Simulation summary

a (11-20)-oriented MgHf2C surface (space group R3m) (9.8 Å film) was studied in r2SCAN, where its mean NN distance equals 2.394 angstrom, its slab thickness d between the centres of the outermost atoms equals 8.156 angstrom and its closest atom–atom distance equals 2.097 angstrom. Within PBEsol, a slab cut parallel to the (10-10) plane of Sc3IrGa2Al3 (about 12 Å thick (on the ordered crystal's own axes), with Si for the outermost Ga) is found to have a mean NN distance of 2.613 angstrom, a thickness t measured between outermost atomic centres of 10.14 angstrom and a distance from a substituted site to the nearest host atom in the film of 2.537 angstrom. Within PBEsol, a (110)-oriented YbCeSe3 surface (space group Cmcm) (11.4 Å film) is found to have a mean NN distance of 2.774 angstrom, a slab thickness d between the centres of the outermost atoms of 10.24 angstrom and a closest atom–atom distance of 2.734 angstrom. Within r2SCAN, a (10-10)-oriented PtAu surface (space group P6_3/mmc) (12.1 Å film) is found to have a mean NN distance of 2.761 angstrom, a slab thickness d between the centres of the outermost atoms of 10.11 angstrom and a closest atom–atom distance of 2.724 angstrom. Within r2SCAN, a (10-10)-oriented ordered Ba0.5Sr0.5 surface (space group P-3m1) (11.0 Å film) is found to have a mean NN distance of 4.285 angstrom, a slab thickness d between the centres of the outermost atoms of 9.061 angstrom and a closest atom–atom distance of 4.203 angstrom. Within HSE06, a (11-20)-oriented NiAs-type barium oxide surface (space group P6_3/mmc) (15.0 Å film) is found to have a mean NN distance of 2.596 angstrom, a slab thickness d between the centres of the outermost atoms of 13.32 angstrom and a closest atom–atom distance of 2.500 angstrom. a (001)-oriented NaInSi2O6 pyroxene surface (10.3 Å film) was studied in HSE06, where its mean NN distance equals 1.708 angstrom, its slab thickness d between the centres of the outermost atoms equals 9.906 angstrom and its closest atom–atom distance equals 1.550 angstrom. Within r2SCAN, a (010)-oriented Cd2HgO3 surface (space group Imm2) (5.4 Å film) is found to have a mean NN distance of 2.123 angstrom and a slab thickness d between the centres of the outermost atoms of 3.738 angstrom. a (010)-oriented TiV4Cr surface (space group C2/m) (8.3 Å film) was studied in r2SCAN, where its mean NN distance equals 2.415 angstrom, its slab thickness d between the centres of the outermost atoms equals 6.237 angstrom and its closest atom–atom distance equals 2.355 angstrom. Within PBEsol, a (110) film of TaMn (about 13 Å thick, with Fe for the outermost Mn) is found to have a mean NN distance of 2.563 angstrom, a thickness t measured between outermost atomic centres of 10.72 angstrom and a distance from a substituted site to the nearest host atom in the film of 2.461 angstrom. The (010) facet of SrS3 (strontium trisulfide) (space group Aea2) (12.1 Å film) was studied in HSE06, where its mean NN distance equals 2.296 angstrom, its slab thickness d between the centres of the outermost atoms equals 10.82 angstrom and its closest atom–atom distance equals 2.063 angstrom. Within r2SCAN, a (001)-oriented Au4Al surface (space group P2_13) (10.4 Å film) is found to have a mean NN distance of 2.551 angstrom, a slab thickness d between the centres of the outermost atoms of 8.929 angstrom and a closest atom–atom distance of 2.429 angstrom. A (100) film of AgCu7 (about 7 Å thick, with Ni for the outermost Ag) was studied in PBEsol, where its mean NN distance equals 2.461 angstrom, its thickness t measured between outermost atomic centres equals 5.659 angstrom and its distance from a substituted site to the nearest host atom in the film equals 2.421 angstrom. Within r2SCAN, a (010)-oriented Zr2CoGe2 surface (space group C2/m) (3.9 Å film) is found to have a mean NN distance of 2.471 angstrom, a slab thickness d between the centres of the outermost atoms of 2.893 angstrom and a closest atom–atom distance of 2.347 angstrom. A (110) film of InGaAs2 (about 8 Å thick, with P for the outermost As) was studied in PBEsol, where its mean NN distance equals 2.426 angstrom, its thickness t measured between outermost atomic centres equals 6.632 angstrom and its distance from a substituted site to the nearest host atom in the film equals 2.342 angstrom. Within HSE06, the (100) surface of Zn5Se2Te3 (space group Imm2) (6.3 Å film) is found to have a mean NN distance of 2.498 angstrom, a slab thickness d between the centres of the outermost atoms of 4.747 angstrom and a closest atom–atom distance of 2.404 angstrom. a (010)-oriented Ba2GeO2Te2 surface (space group P2_1/m) (12.8 Å film) was studied in PBEsol, where its mean NN distance equals 2.233 angstrom, its slab thickness d between the centres of the outermost atoms equals 12.44 angstrom and its closest atom–atom distance equals 1.770 angstrom. Within r2SCAN, a (11-20)-oriented BaCa2Mg2In2 surface (space group R-3m) (10.2 Å film) is found to have a mean NN distance of 3.112 angstrom, a slab thickness d between the centres of the outermost atoms of 8.127 angstrom and a closest atom–atom distance of 2.857 angstrom. Within HSE06, a (110)-oriented Tl2Cu2SnSe4 surface (space group Fmm2) (8.0 Å film) is found to have a mean NN distance of 2.579 angstrom, a slab thickness d between the centres of the outermost atoms of 7.096 angstrom and a closest atom–atom distance of 2.367 angstrom. The (11-20) facet of millerite (nickel(II) sulfide) (9.4 Å film) was studied in r2SCAN, where its mean NN distance equals 2.194 angstrom, its slab thickness d between the centres of the outermost atoms equals 8.194 angstrom and its closest atom–atom distance equals 2.163 angstrom. a (10-10)-oriented La3CoAl3Sn2 surface (space group P-62m) (12.8 Å film) was studied in r2SCAN, where its mean NN distance equals 2.774 angstrom, its slab thickness d between the centres of the outermost atoms equals 11.26 angstrom and its closest atom–atom distance equals 2.626 angstrom. Within PBEsol, a (110) film of ZrO2 (about 7 Å thick, with Se for the outermost O) is found to have a mean NN distance of 2.177 angstrom, a thickness t measured between outermost atomic centres of 8.301 angstrom and a distance from a substituted site to the nearest host atom in the film of 2.578 angstrom. a (11-20)-oriented AlTiSiN surface (space group P6_3mc) (7.1 Å film) was studied in r2SCAN (remark: doubtful: the cells may differ in a second way, such as a distortion that only some of them made, so their differences needn't come from the stated change), where its mean NN distance equals 2.053 angstrom and its closest atom–atom distance equals 1.733 angstrom. a (110)-oriented Ag2PdSnF8 surface (space group P-1) (11.2 Å film) was studied in r2SCAN, where its mean NN distance equals 2.040 angstrom, its slab thickness d between the centres of the outermost atoms equals 10.40 angstrom and its closest atom–atom distance equals 1.942 angstrom. A two-dimensional structure of TiNiSnS3 (space group P2_1/m) (2 layers) was studied in r²SCAN+rVV10, where its mean NN distance equals 2.364 angstrom, its thickness t measured between outermost atomic centres equals 12.46 angstrom and its average spacing between adjacent layers equals 6.596 angstrom. Within r2SCAN, a (11-20)-oriented Pd2In3 surface (space group P-3m1) (4.5 Å film) is found to have a mean NN distance of 2.787 angstrom, a slab thickness d between the centres of the outermost atoms of 2.695 angstrom and a closest atom–atom distance of 2.783 angstrom. Within r2SCAN, a (100)-oriented LaPtAuSi2 surface (space group P4/nmm) (12.9 Å film) is found to have a mean NN distance of 2.613 angstrom, a slab thickness d between the centres of the outermost atoms of 11.03 angstrom and a closest atom–atom distance of 2.393 angstrom. Within PBEsol, the (100) surface of IrCo2Pt (space group P4/nmm) (7.4 Å film) is found to have a mean NN distance of 2.461 angstrom, a slab thickness d between the centres of the outermost atoms of 5.691 angstrom and a closest atom–atom distance of 2.337 angstrom. The (11-20) surface of TlMnVCl6 (space group P312) (6.3 Å film) was studied in r2SCAN, where its mean NN distance equals 2.373 angstrom, its slab thickness d between the centres of the outermost atoms equals 6.206 angstrom and its closest atom–atom distance equals 2.210 angstrom. Within r2SCAN, a (11-20)-oriented TiTa2Ru4Al surface (space group R-3m) (6.5 Å film) is found to have a mean NN distance of 2.606 angstrom, a slab thickness d between the centres of the outermost atoms of 4.555 angstrom and a closest atom–atom distance of 2.566 angstrom. Within r2SCAN, a (110)-oriented TiV5 surface (space group C2/m) (3.6 Å film) is found to have a mean NN distance of 2.307 angstrom, a slab thickness d between the centres of the outermost atoms of 2.040 angstrom and a closest atom–atom distance of 2.186 angstrom. a (10-10)-oriented Bi2AsTe surface (space group R-3m) (6.5 Å film) was studied in r2SCAN, where its mean NN distance equals 2.891 angstrom, its slab thickness d between the centres of the outermost atoms equals 6.456 angstrom and its closest atom–atom distance equals 2.710 angstrom.